r2SCAN ΔSCF on r2SCAN+rVV10 geometries predicts that a surface Al atom (bonded to F and 3 N; 1.7 Å below the adsorbate-free surface's top heavy atom; one of 3 alike) beside intact adsorbed ZnEt2 on AlN(0001) with 3/4 ML of F (1 ML = one per top-layer Al atom) (adsorption density 1.00 nm⁻²) (remark: its lab check passed, but had no case like this; the slab has an unscreened polarization field; at best metastable, as a reacted form is lower; a bond of the surface opens) has a final-state (screening) part of the Al 2p3/2 shift (relative to the substrate's own line) of 0.40 eV.